Simulation summary

amorphous InGaZnO4 of low density (5.53 g/cm³), Zn atom (bonded to 4 O; to 5 O without the defect; 2.57 Å from the defect) at an O vacancy (charge +2; the missing O was bonded to 1 Ga and 3 Zn; nearest metals Ga at 2.3 Å, Zn at 2.6 Å, Zn at 3.1 Å, Zn at 3.5 Å and Ga at 3.6 Å); r2SCAN (remark: such values missed their lab check; a learned potential made the glass); ⁶⁷Zn quadrupolar coupling constant C_Q 40.2 MHz; asymmetry parameter of the nuclear quadrupole interaction 0.88